Ag2SnTe3 (Cmc21), (110) surface, 6.7 Å film by LDA -> E<sub>vac</sub> − E<sub>VBM</sub> 5.23 eV